Computed values

CuGaSe2 containing 10^17 Mg atoms/cm³, grown at 950 °C, anion richness 1 (0 = anion-poor, 1 = anion-rich) and copper share 0.7 by VASP (PBEsol with hybrid band edges) (remark: a lower limit) -> log10 of the solubility per cm³ 21.50
Rb2CF6 [I-42m] by r2SCAN -> density 3.08 g/cm³, energy above competing phases 42 meV/atom, cohesive energy 3.95 eV/atom